Calculated properties

| compound | symmetry | case | functional | calculated energy gap [eV] |
|---|---|---|---|---|
| Hf2CAs | P63/mmc | -2% biaxial strain in the (0001) plane | HISS | 0.00 |
| Cs4Mg2Cd2Sb3As | Fmm2 | at 0.5 GPa | HSE06 | 0.87 |
| NiZn2O4 | Imma | -2.25% biaxial strain in the (010) plane, other dimensions held | PBEsol | 0.00 |
| CoPd$_5$ | Cmmm, no. 65 | under 7.5 GPa | LDA (VWN) | 0.00 |
| SrAuAs | P-6m2 | +1.2% biaxial strain in the (0001) plane | HSE06 | 0.00 |
| Au$_6$GaBi | Pmm2, no. 25 | - | HSE06 | 0.00 |
| UPtP2 | P4/nmm | - | r2SCAN | 0.00 |
| Si$_3$C$_4$ | C2/m, no. 12 | sheared by +3% between the [100] and [010] axes | HSE06 | 1.38 |
| Sr$_4$CuAuAs$_2$ | P4/mmm, no. 123 | P4/mmm ordered phase, 33% dissimilar pairs | HSE06 | 0.00 |
| Ca3MgC4N8 | R-3m | - | HSE06 | 4.80 |
| MgAuP | P6$_3$/mmc, no. 194 | - | PBEsol | 0.00 |
| Zn2SbTi3O8 | R-3m | +1% biaxial strain in the (10-10) plane | HSE06 | 0.00 |